DFT results

1. wurtzite aluminium nitride, C–Mg defect pair (C_N–Mg_Al), charge -1, spin 1/2, about C3v symmetry, nucleus: Al with 4 N at 1.90 to 1.93 Å, 2.82 Å from the atom with the most spin: r2SCAN on HSE06 geometries (remark: the isotropic part lacks core polarization) ²⁷Al Fermi contact coupling A_iso -3.29 MHz, ²⁷Al dipolar hyperfine coupling b (A_∥ = a_iso + 2b) 0.40 MHz
2. sapphire (aluminum(III) oxide), Ir incorporated on the Al sublattice (Ir_Al), charge -2, spin 1, about C3 symmetry, nucleus: Al with 6 O at 1.81 to 2.08 Å, 2.76 Å from the atom with the most spin, mean of 3 alike: r2SCAN on HSE06 geometries (remark: this charge is never the stable one; the isotropic part lacks core polarization) ²⁷Al Fermi contact coupling A_iso -2.70 MHz, ²⁷Al dipolar hyperfine coupling b (A_∥ = a_iso + 2b) 0.81 MHz